At the PBE level, the (10-10) facet of trigonal B6N3As2P [P31m, no. 157] (4.5 Å thick) shows a theoretical VBM–CBM gap of 0.00 eV.
Experimentally, Au (fcc, Fm-3m) has a mean surface energy of 1.4 J/m². At the PBEsol level, the (1 1 0) facet of fcc gold (8.7 Å thick) shows a γ_surf of 1.23 J/m^2.